When Sb substituting for Ge (site 2 of 2) in Ge5HfN8 (space group I-4) (1 in 10) is calculated with DFT (PBE) (remark: doubtful: it includes the strain energy of another functional's geometry), the substitution energy E_sub is 1.98 eV.